Simulation summary

[HSE06] monoclinic CrTi2TaN4 (space group P2/m): largest atomic spin magnetic moment = 2.588 Bohr magnetons
[r2SCAN] La3CuO6 (space group Cmc21): largest atomic spin magnetic moment = 0.890 Bohr magnetons
[HSE06] cubic Sr2UNiO6 (space group Fm-3m): largest atomic spin magnetic moment = 1.692 Bohr magnetons
[WC] orthorhombic manganese selenide (space group Pmm2): largest atomic spin magnetic moment = 3.956 Bohr magnetons